Computed values

Crystal; Symmetry; Case; Theory; Remark; Result
a-Ga2O3; -; "O atom (bonded to 3 Ga; 2.67 Å from the defect) at an O vacancy holding one H (charge +1; as H on metal; the missing O was bonded to 3 Ga; nearest metals Ga at 1.7 Å, Ga at 2.1 Å, Ga at 2.3 Å, Ga at 3.3 Å and Ga at 3.3 Å)"; r²SCAN; "such values missed their lab check; a learned potential made the glass"; "¹⁷O QCC (C_Q) 6.56 MHz; EFG asymmetry parameter η 0.57"
hydroxylated α-Al2O3(0001) surface with 5.1 terminal and 5.1 bridging OH groups per nm²; -; "C atom (bonded to H and 2 C; one of 3 alike) of intact adsorbed pyridine, θ = 0.73 nm⁻²"; r2SCAN ΔSCF on r2SCAN+rVV10 geometries; "not checked against measurements; a bond of the surface opens"; "ΔBE(C 1s) relative to C bonded to H and 2 C in gas-phase pyridine, 3-atom average 0.60 eV; initial-state part of the C 1s shift (relative to C bonded to H and 2 C in gaseous pyridine, a mean over 3 such atoms) 1.51 eV; final-state (screening) part of the C 1s shift (relative to C bonded to H and 2 C in gaseous pyridine, a mean over 3 such atoms) -0.91 eV"
step N2H4* → NH2NH* + H* on hfac-precovered Ir(211) (1.6 hfac/nm²); -; 1.82 nm² cell, hfac: hexafluoroacetylacetonate; harmonic transition-state theory on rev-vdW-DF2; "this method missed its lab check on clean surfaces' barriers; any barrier to entering the layer is left out"; log10(sr) at 300 °C, with sr the reactive sticking coefficient without blocking by the layer 0.0
diamond-cubic Ge; -; O_i–S_Ge complex, at the measured lattice, charge +1, spin 1/2, about C1 symmetry, nucleus: S with 3 Ge at 2.34 to 2.47 Å, part of the defect, 2.88 Å from the atom with the most spin; HSE06; the isotropic part lacks core polarization; "A_iso(³³S) 158 MHz; b(³³S) [A∥ = a + 2b] 4.36 MHz"
SiBrI3 adsorbed on Si-terminated ZrSi2(021) (axes c < a < b); -; -; optB88-vdW//rev-vdW-DF2; "the same calculation in rev-vdW-DF2 missed its lab check on binding energies; an adsorbed state has a lower form, perhaps behind a barrier; some starts fell apart, so it may be short-lived"; "Gibbs free energy change on adsorption (harmonic) at 200 °C and 10 Pa 0.28 eV; Gibbs free energy change on adsorption (harmonic) at 300 °C and 10 Pa 0.53 eV; Gibbs free energy change on adsorption (harmonic) at 400 °C and 10 Pa 0.78 eV"
ZrN; Fm-3m; Br_i, most stable site, Br takes a site of N and pushes that atom out, Br next to 4 N and 6 Zr, host N displaced off the lattice sites; r²SCAN; -; "shortest Br-N interatomic distance 2.38 Å; shortest Br-Zr interatomic distance 2.47 Å; off-centre distance of bromine from the closest ideal nitrogen site (vacated) 0.35 Å"
Si–N bond cleavage by aqueous HF2⁻ in the silicon nitride cluster model Si(NHSiH3)(OH)2-NHSiH3; -; plus 3 explicit H2O, etchant conc. 1 M, proceeding associatively; ωB97M-V/SMD//B3LYP-D4; this method missed its lab check; Gibbs energy ΔG of the Si–N bond-breaking transition state TS3 at 25 °C referenced to infinitely separated reactants 5.4 kJ/mol
Nb_2 on clean InP(110); -; lowest-energy structure found, surface reactions included; rev-vdW-DF2; "the same calculation in r2SCAN+rVV10 missed its lab check; may include a change of the surface itself; an atom lies within the surface; the lowest form lies wholly beneath the top layer; it reacts with the surface, and a lower structure may well be missing"; −E_form per atom of the adsorbed cluster, relative to isolated adatoms (positive = stable) 0.28 eV
amorphous Ga-Zn oxide (Ga:Zn = 2:1); -; "O atom (bonded to 3 Ga; 2.90 Å from the defect) at interstitial H (charge -1; as H on metal; nearest metals Ga at 1.5 Å, Ga at 2.5 Å, Ga at 2.8 Å, Ga at 3.0 Å and Ga at 3.1 Å)"; r²SCAN; "such values missed their lab check; a learned potential made the glass; usually not the lowest form at this charge"; "¹⁷O QCC (C_Q) 5.41 MHz; EFG asymmetry parameter η 0.10"
Ti5Si3; P6_3/mcm; Bi_Ti, lowest of the nonequivalent sites, elemental-reference or zero-vacancy-energy bounds for the rich limits, equilibrium with other compounds disregarded; PBEsol on r2SCAN geometries; not checked against measurements; "heat of solution of bulk bismuth at the Ti-rich limit 3.23 eV; heat of solution of bulk bismuth at the Si-rich limit 1.89 eV"
α-cristobalite SiO2(101) with 2.4 trimethylsilyl-capped oxygen atoms and 2.4 OH groups per nm²; -; band of the C-H stretch of CH3 bonded to Si (one mode per cell) at the reacting site after the step O-H* + HfCl4 → O-HfCl3* + HCl, cell area 1.6 nm²; rev-vdW-DF2; "such values missed their lab check in r2SCAN+rVV10; one of several forms of this termination; the product may have lower forms"; ω_harm 3005 cm⁻¹
t-phase Hf0.5Zr0.5O2 (P42/nmc) with 6.25% Ba (cation-site basis) and 3.12% compensating O vacancies (O-site basis); -; in-plane cell vectors of the polar phase's (111) plane scaled by +2% biaxial strain, own orientation of lowest energy, one special quasi-random Hf15Zr15Ba2O62 cell; HSE06 on r2SCAN+rVV10 geometries; "not checked against measurements; the tetragonal cell is distorted, and is tetragonal only on average"; computed VBM–CBM gap (counting any defect levels) 5.3 eV
InGaZnO4 quenched into the amorphous state at 3 K ps⁻¹; -; "Ga atom (bonded to 5 O; 3.91 Å from the defect) at an O vacancy with one H 2.2 Å away (charge -1; as H on metal; the missing O was bonded to 1 In, 1 Ga and 2 Zn; the metals nearest to the vacant site are Ga at 1.7 Å, Zn at 1.8 Å, Zn at 2.3 Å, In at 2.4 Å and Zn at 2.9 Å)"; r²SCAN; "not checked against measurements; a learned potential made the glass; metals trap two of the electrons, and in HSE06 such forms are almost never as stable as charge +1; without the cell's charged background, about 0.2 eV higher per unit of positive charge; with the core hole its sign may differ"; "initial-state chemical shift of the Ga 1s binding energy from its mean in the defect-free film -0.15 eV; initial-state gallium 1s core-electron binding energy minus that of the same atom without the defect -0.07 eV"
the aqueous cleavage of the Ta-O bond of TaO(OH)2-OTaO(OH)2 (a cluster model of Ta2O5) by HF2⁻; -; 6 further explicit waters, etchant at 1 mol/L, a path on which the metal first binds the new group; LC-ωPBE-D3(BJ)/SMD//B3LYP-D4; "this method missed its lab check; includes the metal's uptake of water; the metal may hold too few waters; forms with a further bridge, which can be much lower, were left out"; "free energy of intermediate 3 with respect to the isolated reactants at 25 °C (bond not yet cleaved, metal bearing a new group other than water) -134.5 kJ/mol; ΔG of the product complex vs. separated reactants (25 °C) -142.2 kJ/mol"
orthorhombic (Pca2_1) ZrO2(001) ferroelectric capacitor with W(110) electrodes at zero bias; -; thickness 10 cation planes, electrode bcc W matched to the film lattice, ideal abrupt monodomain model, polarization measured from the cubic fluorite reference, numbering starts at the interface that P points away from; r2SCAN+rVV10; not checked against measurements; "out-of-plane polar cation–anion displacement in cation layer 8 0.31 Å; out-of-plane polar cation–anion displacement in cation layer 9 0.31 Å"
CoSi2; Fm-3m; randomly placed Co atoms on Si sites, 5.8 per 100 lattice sites, or 9% of the Si sites, begun with parallel moments; LDA on PBEsol geometries; -; electronic density of states at the Fermi energy, N(EF) 0.48 states/(eV atom)
bare TiN(100); -; one impact of a neutral 5 eV O atom, incident along the normal, on a line that passes 1.08 Å from N at the top and 1.12 Å from Ti 0.2 Å below the top, slab at 0 K, depths below the host's highest atom, negative above it; r2SCAN molecular dynamics; "the total energy wasn't well conserved; one trajectory, not a mean"; "ΔE_pot at 44.6 fs -0.98 eV; ΔE_pot at 54.7 fs -1.21 eV; ΔE_pot at 81 fs -1.62 eV; ΔE_pot at 175.3 fs 0.19 eV; ΔE_pot at 263.5 fs -3.07 eV; ΔE_pot at 306 fs -2.01 eV"
gallium zinc oxide (amorphous, 5 Ga per 1 Zn); -; Ga atom (bonded to 4 O at 1.82 to 1.89 Å) (the higher in coupling of 2 such), quenched, defect-free, sample ID 7; r2SCAN with semicore states; "such values missed their lab check; a learned potential made the glass"; gallium-71 quadrupolar coupling C_Q 20.6 MHz
monoclinic HfO2; P21/c; Nb on Hf's site next to interstitial F, charge -1, spin 1/2, about C1 symmetry, nucleus: F with 2 Hf at 2.14 to 2.25 Å, 4 O at 2.26 to 2.46 Å and 1 Nb at 2.50 Å, part of the defect, 2.5 Å from the atom with the most spin; HSE06; -; atomic spin population (Voronoi partitioning) 0.011 electrons
Zn7MgSe8; F-43m; C_i, ordered phase of the alloy; HSE06; "a lower state may be missing; this method missed its lab check on levels"; "0–0 transition energy for electron capture starting from charge state +1 1.44 eV; structural relaxation energy after a defect of charge +1 captures an electron 0.50 eV; ⟨ħω⟩ (e⁻ capture, initial q = +1) 48 meV; lower bound to the Huang-Rhys S factor for electron capture at a centre in charge state +1 10.4; classical activation energy for non-radiative electron capture by a centre of charge +1 0.45 eV; peak photon energy emitted if electron capture by the +1 charge state is radiative 0.95 eV"
amorphous In-Ga-Zn-O (In:Ga:Zn = 5:1:3); -; nearest metal to an H on metal at an O vacancy holding one H (charge +1); r²SCAN; "such values missed their lab check; a learned potential made the glass"; "⁷¹Ga nuclear quadrupole coupling constant C_Q (mean absolute value, 5 sites with Ga in that position) 16.5 MHz; magnitude of the weakest ⁷¹Ga NMR quadrupolar coupling C_Q among 5 such Ga sites 6.6 MHz; ⁷¹Ga QCC magnitude (C_Q), max. of 5 sites where the metal is Ga 21.9 MHz; 1σ scatter in the magnitude of C_Q(⁷¹Ga) over 5 sites occupied by Ga 6.2 MHz"
IrAl3; P6_3/mmc; unsupported (11-20) film with a thickness of 0.85 nm, made, number of atomic layers: 4, T: 300 K, transport axis: [0001]; PBEsol + non-self-consistent spin-orbit coupling on rescaled r2SCAN geometries; not checked against measurements; "conductance per unit width in the ballistic limit 2.83 G₀/nm; Sharvin conductance per unit cross section GSh/A 0.257 ×10¹⁵ S/m²; bulk-normalized ballistic conductance per area 0.678; (σ/τ)/(σ/τ)_bulk at equal constant τ 0.447"
polar orthorhombic (Pca21) Hf0.5Zr0.5O2 with La on 6.25% of the cation sites and H on 3.12% of the anion sites; -; stress-free, one quasi-random Hf15Zr15La2O62H2 cell; r2SCAN+rVV10; -; "mean La charge state from Bader partitioning, positive for electron loss 2.12 e; mean Hf charge state from Bader partitioning, positive for electron loss 2.72 e; mean Zr charge state from Bader partitioning, positive for electron loss 2.68 e; mean O charge state from Bader partitioning, positive for electron loss -1.35 e; mean H charge state from Bader partitioning, positive for electron loss -0.63 e"
gaseous Ti(C15H39N4Si3)(NHtBu) (C15H39N4Si3 has SMILES C[Si](C)(C)[N-]CCN(CC[N-][Si](C)(C)C)CC[N-][Si](C)(C)C); -; from the crystal with space group Cc, 2 formula units per primitive cell, hypothetical packing copied from the Zr analogue, an ordered model of a disordered crystal; rev-vdW-DF2; -; "dipole moment magnitude 1.77 D; lowest normal-mode frequency (harmonic) 27 cm⁻¹; mean Ti–N bond distance 2.075 Å"
layered hexagonal GaN co-doped with 16.7 cat% Zn and 16.7 cat% Si, held flat; -; film constrained in plane to the (0001) net of the wurtzite phase, equibiaxial strain -2%, alloy modeled by one Ga32Zn8Si8N48 SQS; r²SCAN; not checked against measurements; energy relative to the wurtzite film 624.3 meV per formula unit
AlSb (F-43m) with Te on 3.12% of the Sb sites (5.4×10²⁰ cm⁻³); -; periodic array of neutral dopants, at the undoped r2SCAN+rVV10 lattice, no spin-orbit coupling; HSE06 on r2SCAN geometries; not checked against measurements; "number of free electrons per dopant atom 1; computed forbidden energy gap of the dopant-free host 1.739 eV"
NbSi2; P6222; interstitial P, most stable site, P next to 4 Si and 4 Nb, P taken from P2 gas; r²SCAN; not checked against measurements; "heat of solution without zero-point correction 2.03 eV; solution energy E_sol including zero-point energy 2.08 eV"
gas-phase electron-impact dissociative ionization e + SbCl2(NiPr2) → SbCl2⁺ + NiPr2 + 2e; -; -; ωB97M-V//ωB97X-D3(BJ); not checked against measurements; thermodynamic threshold (T = 0 K) 10.73 eV
hollow-adsorbed C adatom with one dangling bond and three Si back-bonds near the 4H-SiC/SiO2 interface on polar faces (model 3); -; 0.5 Å into the amorphous SiO2 from interface 1, the Si face, (0001), of 4H-SiC against SiO2, total charge 0, reaction: C-H → H in one of that atom's back bonds; HISS + transition-state theory with a kT/h prefactor; "one path at one site in one model; the same calculation in HSE06 missed its lab check"; "common logarithm of the forward rate coefficient in s⁻¹, with zero-point correction, at 125 °C -41.2; common logarithm of the forward rate coefficient in s⁻¹, with zero-point correction, at 400 °C -18.9; log10 of the reverse-reaction rate per second with zero-point vibrational energy correction, 125 °C 9.3; log10 of the reverse-reaction rate per second with zero-point vibrational energy correction, 400 °C 11.0"
an extra Mn atom in organosilicate glass (SiCOH) with one methyl group to each Si; -; mean over cells' lowest sites; PBEsol on r2SCAN geometries; "not checked against measurements; the glass is a bond-switching model"; (2+/0) charge transition level above the VBM 2.39 eV
added germanium atom in amorphous SiO2 with OH/Si = 1/6; -; charge q = +1, EF − E_VBM = Eg/2, mean of the per-cell minimum-energy sites; PBEsol on r2SCAN geometries; "not checked against measurements; the glass is a bond-switching model"; "incorporation energy with respect to bulk Ge 2.48 eV; incorporation energy relative to an isolated Ge atom -1.67 eV"
gas-phase dissociation Co(CO)(NO)(py)⁺ → Co(NO)(py)⁺ (rearranged) + CO; -; py: pyridine; ωB97M-V//ωB97X-D3(BJ); "not checked against measurements; spin-contaminated; a ground state's spin is unsure"; reaction energy for dissociation at 0 K 0.71 eV